Calculated properties

At the HSE06 level, cubic manganese ditelluride in Pa$\bar{3}$ shows a magnetic moment of 0.34 μB/atom.

At the PBE level, a two-dimensional crystal of FeMgClBr$_{3}$ shows a magnetic moment of 0.67 μB/atom.

At the LDA level, the (0001) surface plane of rhombohedral MnW$_{3}$ in R$\bar{3}$m (t$_{film}$ = 4.5 Å) shows a magnetic moment of 0.32 μB/atom.

At the SCAN level, hexagonal Co$_{3}$Ge$_{2}$ in P$\bar{6}$m2 shows a magnetic moment of 0.57 μB/atom.

According to r2SCAN, rhombohedral TiZrNiCoO$_{6}$ in R3 has a magnetic moment of 0.31 μB/atom.

According to LDA, the (110) surface plane of Heusler SnMnNi$_{2}$ (t$_{film}$ = 8.4 Å) has a magnetic moment of 1.04 μB/atom.

At the PBE level, the (110) surface plane of tetrataenite (FeNi) (t$_{film}$ = 8.9 Å) shows a magnetic moment of 1.70 μB/atom.

According to RPBE, a film with its surfaces parallel to the (111) planes of diberyllium boride (t ≈ 11 Å, outermost Be atoms replaced with Mn) has a magnetic moment of 0.51 μB/atom.

At the r2SCAN level, hexagonal AgNi in P$\bar{6}$m2 (remark: doubtful) shows a magnetic moment of 0.17 μB/atom.

According to PBE, rhombohedral V$_{2}$Te$_{3}$ in R$\bar{3}$ has a magnetic moment of 0.81 μB/atom.

At the PBEsol level, the (110) surface plane of B2 FeAl (t$_{film}$ = 6.0 Å) shows a magnetic moment of 0.79 μB/atom.

At the PBEsol level, Fe3Ni in Cmmm shows a magnetic moment of 1.92 μB/atom.